Calculated properties

bare Au(111), ordered monolayer of the thiol C4H10S (R-SH → RS* + ½ H2, R = butyl), 3.92 molecules per nm², 2 per cell; rev-vdW-DF2 (remark: this kind of calculation missed its lab check; without the metal adatoms that real thiolates bind; without the herringbone reconstruction); z<sub>max</sub>(molecules) − z<sub>max</sub>(uncoated surface), excluding H atoms: 5.7 Å